DFT results

r2SCAN meta-GGA predicts that DyB2C2 (P4/mbm) has a σ_abs/V for a small spherical nanoparticle in water at λ = 400–700 nm of 25 μm²/μm³ and a σ_abs/V for a small spherical nanoparticle in water at λ = 700–1350 nm of 15 μm²/μm³.